Within r²SCAN, Zn₂SiO₄ (I4̄2d) (biaxial ε_∥ = -0.75%, (001) plane) is found to have an electron band mass of 0.35 m0.
Within GGA-PBEsol, BAl₃N₄ (Cm) is found to have an electron band mass of 0.46 m0.
Within GGA-PBEsol, Sr₂BiTaO₆ (I4/m) is found to have an electron band mass of 0.55 m0.
A sheet of GaTe (under an in-plane biaxial strain of -2%) was studied in r²SCAN, where its electron band mass equals 0.28 m0.